Calculated properties

ZrTaW2Si8 (C222), -3% uniaxial strain along [100] by GGA-PBEsol -> volume per atom 14.1 Å^3/atom